## hexagonal SnSiC₂ (P6₃mc), ε = +1.5% along [112̄0], all other strain components zero
PBEsol results
theoretical minimum direct band gap: 2.294 eV

## Li2AuSb (F-43m), +2.4% uniaxial strain along [111]
r2SCAN results
DOS near EF (about ±0.2 eV): 0.057 states/eV per atom
strain energy Es: 3.547 meV atom⁻¹
σ_uniaxial (tensile > 0): 2.626 GPa

## monoclinic HfZrSe₄ (P2₁/m)
PBEsol results
volume per atom: 22.4 Å3/atom

## GeC (Cm)
PBE results
DOS near EF (about ±0.2 eV): 0.153 states/eV per atom

## wurtzite BP
PBE+D3(BJ) results
directionally averaged hole effective mass (harmonic mean): 0.369 m0

## monoclinic TiNbO₄ (P2₁)
PBEsol results
⟨d⟩ from the Ti site to its 7 NNs: 2.046 angstrom

## Ge₂PBr, 2D sheet, strained +2% along both in-plane axes
PBEsol results
directionally averaged hole effective mass (harmonic mean): 0.282 m0
strain energy Es: 4.356 meV atom⁻¹
mean in-plane 2D stress (positive = tensile): 1.666 N/m

## hexagonal TaWMo₂S₈ (P6̄m2)
GFN1-xTB (tight binding) results
lowest ω_opt(Γ) (< 0 if imaginary): 12.27 1/cm

## trigonal CdMn₃Te₄ (P3̄m1), 6 GPa
MACE-MPA-0 (machine-learned potential) results
volume per atom: 21.2 Å3/atom

## monoclinic NaCo₃F₇ (C2/c)
PBE+U results
maximum local spin moment: 2.810 μ_B

## orthorhombic SrSnO₃ (Imma)
rigid-ion Morse (force field) results
energy difference ΔE with respect to the Pnma phase: 0.82 meV atom⁻¹

## rock-salt ZnO (Fm-3m), +3% biaxial strain in the (001) plane
PET-OMAD-S (machine-learned potential) results
strain energy Es: 9.498 meV atom⁻¹
average of the two in-plane principal stresses (tension taken as positive): 4.781 GPa